Simulation summary

Crystal; Space group; System; Method; Remark; Theoretical lowest direct band-gap energy E_dir [eV]; experimental value
ordered Cs0.25K0.25Rb0.5AgTe; I4mm; -; HSE; -; 1.636; -
Ca4LaB3O10; Cm; at 7.5 GPa; evGW0@r²SCAN; -; 7.284; -
B3N2P; Imm2; -1.5% biaxial strain in the (100) plane; HSE; -; 1.753; -
ordered CsAcSe0.5S1.5; Pm; -; HSE; -; 3.428; -
hexagonal La2O3; P-3m1; ε = +3% along [11-20], all other strain components zero; HSE; -; 5.437; La2O3 (C-form, Ia-3): optical gap = 5.6 eV (film, onset of strong absorption, UV absorption edge)
Ba2BN2Cl; R-3m; -; HSE; -; 3.949; -
ordered TlGaS1.5Se0.5; R3m; -; HSE06+D3(BJ); -; 0.807; -
PbHg3Se2Te2; Cm; -; GGA-PBEsol; doubtful: the gap is so narrow that the bands may be crossed or inverted; 0.165; -